{"compound": "HfO2:Be (Pca2₁, 3.12% cation-site substitution, 1.56% of O sites vacant for charge balance)", "system": "stress-free, one quasi-random Hf31BeO63 cell, uniform polarization reversal through the tetragonal structure", "method": "DFT-LDA", "remark": "the same calculation in r2SCAN+rVV10 missed its lab check; the tetragonal structure is distorted; real films switch at far lower fields", "intrinsic E_c from the steepest slope of the path (forward) [MV/cm]": 15.7, "theoretical intrinsic coercivity from the steepest slope of the polarization-reversal path, backward [MV/cm]": 12.8}
{"compound": "Si(100)-(2×1), with one H on each dimer atom, carrying the product of Si-H* + MoCl5 → Si-MoCl4* + HCl", "system": "reaction MoCl4* + H2 → MoHCl3* + HCl, 1.18 nm² cell", "method": "r²SCAN+rVV10", "remark": "not checked against measurements", "ΔE‡ (from the adsorbed state) [eV]": 0.82, "ΔE‡ relative to the separated reactants [eV]": 0.79, "reaction energy from the separated reactants to the adsorbed products [eV]": 0.73, "ΔE, separated reactants → separated products [eV]": 0.95, "E_des of the gaseous product [eV]": 0.22}